Computed values

Formula; Space group; System; Method; Result
SiO2; Ama2; -2% biaxial strain in the (100) plane; non-SCC DFTB (tight binding); "E_strain 2.424 meV per atom; avg. in-plane stress (+ = tension) -1.368 GPa"
Cd2SeTe; P3m1; -; LDA; "mass density 5.935 g/cm3; mean nearest-neighbour distance 2.654 angstrom; unit cell dimension a 4.398 angstrom; unit-cell parameter c 7.206 angstrom; minimum pair distance r_min around Cd sites 2.609 angstrom"